Calculated properties

When unstrained HfSiO4 (amorphous) is measured, the static permittivity is 15. DFT (PBE) predicts that HfSiO₄ [F-43m] (on the lattice of TiSiO4) has an ε(0) of 3.9.